At the r2SCAN level, monoclinic CuBiTe (C2/c) shows a mean bond length between the Cu site and its 6 nearest neighbours of 2.810 Å.